{"formula": "clean Ru(0001)", "case": "reaction SiH3(NiPr2) → SiH2(NiPr2)* + H* (SiH3(NiPr2) = (diisopropylamino)silane) at a full inhibitor layer of (dimethylamino)trimethylsilane (bound by SiMe3(NMe2) → SiC5H14N* + ½ H2; 1.9 per nm²), less one molecule per cell,, A = 1.57 nm², P = 10 Pa", "xc": "transition-state theory on optB88-vdW//r2SCAN+rVV10", "remark": "not checked against measurements; an upper limit; with estimated vibrations", "log10 of the reaction probability per impingement at T = 250 °C": 0.0}
{"formula": "MoO₂Cl₂* → MoO₂Cl* + Cl* on the Si-terminated Mo₅Si₃(110) surface", "xc": "RPBE//rev-vdW-DF2", "remark": "the barrier may be too low, as DFT didn't follow the whole path; it probably has a faster way to split", "intrinsic activation energy of the surface step, from the adsorbed reactant [eV]": 0.21, "ETS − E(gas-phase reactant) [eV]": -0.48}
{"formula": "SiO2 on Si(001)", "case": "O atom (bonded to 1 H at 0.96 Å and 1 Si at 1.61 Å with an angle of 115°; 3.8 Å into the amorphous SiO2 from the interface) in a stack", "xc": "HSE06 hybrid DFT", "remark": "one small model of the interface", "ground-state intrinsic atomic orbital (IAO) charge on the oxygen atom [e]": -0.85}
{"formula": "a 6-atom Mn cluster on bare AlN(10-10)", "case": "unreacted with the surface", "xc": "rev-vdW-DF2", "remark": "the same calculation in r2SCAN+rVV10 missed its lab check; a larger cell may hold a lower, longer shape", "energy of the heaped or upright form less the flat-lying form [eV]": -0.12}